With DFT (PBEsol), we obtain for Ce-doped tetragonal ZrO<sub>2</sub> (P42/nmc) with 12.5% of the cation sites substituted (clamped to the polar phase's (111) plane at +2% biaxial strain, in its own lowest orientation, one quasi-random Zr28Ce4O64 cell) (remark: not checked against measurements; the tetragonal cell is distorted, and is tetragonal only on average) a short lattice constant of the pseudocubic cell of 5.146 Å, a pseudocubic lattice parameter b<sub>pc</sub>, with a<sub>pc</sub> ≤ b<sub>pc</sub> ≤ c<sub>pc</sub> of 5.153 Å and a pseudocubic long-axis length of 5.276 Å.
Calculations on an O vacancy filled by one H in amorphous InGaZnO<sub>4</sub> (charge 0, with H bonded to Zn at 1.53 Å, and 2.53 Å from the nearest O) with r2SCAN meta-GGA (remark: a learned potential made the glass) yield a Bader charge on H of -0.34 e.
With r2SCAN+rVV10, we obtain for the band of the bend of CH bonded to two C and Hf (the 4th highest in wavenumber of 5 such; 2 modes per cell) at the reacting site after the step N-H* + HfCp(NMe2)3 → N-Hf(C5H5)(NMe2)2* + HNMe2 on NH<sub>2</sub>/NH-terminated β-Si<sub>3</sub>N<sub>4</sub>(0001) (6.0 NH<sub>2</sub> nm⁻², 6.0 NH nm⁻²) (1.5 nm² cell) (remark: such values missed their lab check in r2SCAN+rVV10; the product may have lower forms) an intensity-weighted average harmonic wavenumber of 923 cm⁻¹ and a harmonic wavenumber with deuterium substituted for hydrogen of 739 cm⁻¹.
With PBE0-D3(BJ) on r2SCAN+rVV10 geometries, we obtain for the reaction Si-N + H2 → Si-H + H-N of one molecule with one Si-N bond in amorphous Si<sub>44</sub>N<sub>62</sub>H<sub>26</sub> (a model of SiN:H at 20 at.% H concentration) (at one 1.88 Å bond picked for a low transition state, with the attacked Si bonded to 4 N, and the leaving N to 3 Si at angles of 119° and 129° to the bond) (remark: barely checked against measurements; the glass is a bond-switching model; probably about 0.2 eV too low, to judge by coupled cluster on molecules) a ΔE‡ relative to the molecule's lowest minimum beside the bond of 0.92 eV.
With HSE06 on r2SCAN+rVV10 geometries, we obtain for an unsupported (100) thin film of brookite-phase TiO<sub>2</sub> with 6 cation layers (indexed on a 9.2 × 5.4 × 5.1 Å cell, with 4 H2O taken up on each face per 28 Å² cell) (remark: not checked against measurements; some molecules are loosely bound and turn easily; sensitive to the arrangement of H; the k-mesh can miss a band edge) an average bulk-based EA of the two surfaces of 3.52 eV.
With r2SCAN+rVV10, we obtain for a single Ir adatom at an A step (with a square microfacet), with Al in every second site of its edge, of Ir(111) (remark: the adatom is metastable, as it's lower once it enters or rearranges the surface; the added element's arrangement is assumed) a first-neighbor distance to Ir at the foot of the step of 2.51 Å, a Bader atomic charge at the step foot of -0.51 e and a magnitude of the Hirshfeld spin moment at the step's foot of 0.00 μB.
Calculations on gaseous La(vinyl)Cl2⁻ (doublet, anion of: dichloro(vinyl)lanthanum) with ωB97X-D3(BJ) yield a net Hirshfeld charge on the La atom of 0.26 e, a vinyl group Hirshfeld charge of -0.40 e, a Hirshfeld partial charge on each chlorine atom of -0.43 e, a Hirshfeld spin population on the La atom of 0.90, a Hirshfeld spin on the vinyl (C2H3) fragment of 0.07 and a Hirshfeld spin on each Cl of 0.01.
With LAK on r2SCAN geometries, we obtain for P-site-doped InP (F-43m) with 7.3×10²⁰ S atoms per cm³ (3.7% of that sublattice) (periodic array of neutral dopants, at the undoped r2SCAN+rVV10 lattice, no spin-orbit coupling) (remark: the same calculation in HSE06 missed its lab check) an optical bandgap increase with E<sub>F</sub> raised rigidly in the undoped host bands to give the same electron count of 0.924 eV, a Drude effective mass of the dopant-free host with as many conduction electrons, modelled with rigid bands of 0.302 m_e and a bare plasma energy for the same number of electrons in the rigid bands of the undoped host of 1.82 eV.